Calculated properties

r2SCAN meta-GGA predicts that Ba3MoOSe4 (space group P-1, No. 2) has a net moment of 0.00 μB/atom.
r2SCAN meta-GGA gives RuSb3Sr3 (space group C2/m, No. 12) a volume of 30.8 Å³/atom.
r²SCAN+rVV10 gives Nd2Pd3Sb4 (space group Pmma) (remark: 4f moments left out) a net moment of 0.00 μB/atom.
r²SCAN+rVV10 gives Au2O3SSe3 (space group Pmma, No. 51) an energy of formation of -0.42 eV/atom.
HSE06 hybrid DFT predicts that Ac2Co3O9 (space group I23) has a calculated band gap of 1.99 eV.
DD-r²SCANH gives beryllium oxide (space group Fdd2, No. 43) a calculated band gap of 9.14 eV. As measured, BeO (P63mc) has a band gap of 10.6 eV.
r2SCAN meta-GGA predicts that NaPb3PmO5 (space group P21/m) has an energy of formation of -1.88 eV/atom.
r2SCAN meta-GGA gives Ga2Ge (space group Amm2, No. 38) a net moment of 0.00 μB/atom.
r2SCAN meta-GGA gives InN4NbW (space group P-1, No. 2) a volume of 13.3 Å³/atom.
DFT (PBEsol) predicts that IrO6Os2 (space group P42/mnm, No. 136) (plane: (0 0 1), along: 1 0 0) has an ideal shear strength of 33.0 GPa and a shear strain at the peak stress of 35 %.
r2SCAN meta-GGA predicts that MoO5Y2 (space group P-1, No. 2) has a calculated band gap of 0.76 eV.
r2SCAN meta-GGA gives Ni2Au (space group P-1) (remark: the magnetic order is undecided) a largest atomic moment of 0.91 μB, a magnetisation of 0.45 T, a size of the spin polarisation at Fermi level of 53 % and a lead of parallel spins over the best other order of 0.0 meV per magnetic atom.
r2SCAN meta-GGA predicts that BaGaN2Ti5 (space group Pbcm, No. 57) has an energy of formation of -1.05 eV/atom.
r2SCAN meta-GGA gives Fe6Ni5O16Ti (space group P2/m, No. 10) a calculated band gap of 0.70 eV.
r2SCAN meta-GGA predicts that AgCuO4Y2 (space group Pmm2, No. 25) has a net moment of 0.00 μB/atom.
r2SCAN meta-GGA predicts that AlNi5P (space group P4/mmm, No. 123) has a density of 7.45 g/cm³, an energy above competing phases of -41 meV/atom, a cohesive energy of 4.86 eV/atom and a states at Fermi level of 0.15 per eV per atom.
r²SCAN+D4 gives CsSe2TeV3 (space group P21/m, No. 11) a volume of 26.6 Å³/atom.
r2SCAN meta-GGA predicts that Cr5B4 (space group P4/m) has a net moment of 0.27 μB/atom.
r²SCAN+rVV10 gives CrZn3P4 (space group P1) a calculated band gap of 0.00 eV.
r²SCAN+U predicts that the (102) facet of CuFeO5SrY (space group P4mm, No. 99) has a surface energy of 1.08 J/m2.
DFT (PBEsol) gives PrCd3 (space group Fm-3m) (remark: 4f moments left out) a net moment of 0.00 μB/atom.
r²SCAN+U predicts that Co2MgO3 (space group Cmcm, No. 63) has a calculated least direct gap of 3.00 eV.
r²SCAN+U gives MoO7Ta2 (space group Cm, No. 8) a volume of 13.8 Å³/atom.
r²SCAN+rVV10 gives Cr4K4SeTe7 (space group P3m1, No. 156) an energy of formation of -0.84 eV/atom.